H-saturated Si₀.₅Ge₀.₅(100)-(2×1) with one H per dimerized surface atom, band of the antisymmetric deformation of CH3 bonded to N (the lower in wavenumber of 2 such; 2 modes per cell) at the reacting site after the step Si-H* + Hf(NEtMe)4 → Si-Hf(NEtMe)3* + HNEtMe, 1.2 nm² cell; r2SCAN+rVV10 (remark: one random arrangement of the alloy; the product may have lower forms); harmonic wavenumber of the band's lowest mode 1421 cm-1; harmonic wavenumber of the band's highest mode 1444 cm-1
hydroxylated α-Al₂O₃(0001) surface with 15.3 bridging OH groups per nm², band of the antisymmetric deformation of CH3 bonded to Si (6 modes per cell) at the reacting site before the step O-SiMe3* + Al2Me6 → O-Al2Me5* + SiMe4 (earlier: SiMe3(NMe2) binds at O-H and loses NMe2 as HNMe2), 1.4 nm² cell; r2SCAN+rVV10 (remark: such values missed their lab check in r2SCAN+rVV10); harmonic wavenumber of the band's lowest mode 1448 cm-1; harmonic wavenumber of the band's highest mode 1489 cm-1
amorphous InGaZnO₄ with a surface OH density of 6.9 nm⁻², band of the symmetric C-H stretch of CH3 bonded to Si (3 modes per cell) at the reacting site after the step O-H* + SiMe3(NMe2) → O-SiMe3* + HNMe2, 1.2 nm² cell; r2SCAN+rVV10 (remark: such values missed their lab check in r2SCAN+rVV10; one small patch, and a learned potential made the glass; the product may have lower forms); harmonic wavenumber of the band's lowest mode 2985 cm-1; harmonic wavenumber of the band's highest mode 3009 cm-1; harmonic wavenumber (as seen by a field normal to the surface) 3005 cm-1; harmonic wavenumber (as seen by a field parallel to the surface) 2989 cm-1
β-Si3N4(0001) with 6.0 NH2 and 6.0 NH per nm², band of the scissor of NH2 bonded to Hf and Si (3 modes per cell) at the reacting site after the step N-H* + HfBr4 → N-HfBr3* + HBr, 1.5 nm² cell; r2SCAN+rVV10 (remark: such values missed their lab check in r2SCAN+rVV10; the product may have lower forms); harmonic wavenumber of the band's lowest mode 1539 cm-1; harmonic wavenumber of the band's highest mode 1563 cm-1; harmonic wavenumber (as seen by a field normal to the surface) 1557 cm-1; harmonic wavenumber (as seen by a field parallel to the surface) 1549 cm-1
amorphous SiO₂ with a surface OH density of 4.1 nm⁻², band of the antisymmetric C-H stretch of CH3 bonded to Si (4 modes per cell) at the reacting site after the step O-H* + SiMe3(OEt) → O-SiMe2(OEt)* + CH4, 1.5 nm² cell; r2SCAN+rVV10 (remark: such values missed their lab check in r2SCAN+rVV10; one small patch, and a learned potential made the glass; the product may have lower forms); harmonic wavenumber of the band's lowest mode 3106 cm-1; harmonic wavenumber of the band's highest mode 3118 cm-1
Ge(100)-(2×1):H,OH (one of each per dimer, OH at the same end of every dimer in a row), band of the Ge-O stretch of OH bonded to Ge (2 modes per cell) at the reacting site after the step O-H* + Hf(NEtMe)4 → O-Hf(NEtMe)3* + HNEtMe, 1.3 nm² cell; r2SCAN+rVV10 (remark: the product may have lower forms); harmonic wavenumber of the band's lowest mode 658 cm-1; harmonic wavenumber of the band's highest mode 665 cm-1
clean W(110), band of the C-H stretch of CH bonded to two C and two W (mixed with the C-H stretch of CH bonded to two C and W; 2 modes per cell) at the reacting site after the step RuCp2 → Ru(C5H5)* + C5H5*, 1.1 nm² cell; r2SCAN+rVV10 (remark: such values missed their lab check in r2SCAN+rVV10; the product may have lower forms); harmonic wavenumber of the band's lowest mode 3148 cm-1; harmonic wavenumber of the band's highest mode 3179 cm-1
clean Ru(0001), band of the antisymmetric deformation of CH3 bonded to C (8 modes per cell) at the reacting site after the step SiH3(NiPr2) → SiH3* + NiPr2*, 1.0 nm² cell; r2SCAN+rVV10 (remark: such values missed their lab check in r2SCAN+rVV10; the product may have lower forms); harmonic wavenumber of the band's lowest mode 1406 cm-1; harmonic wavenumber of the band's highest mode 1499 cm-1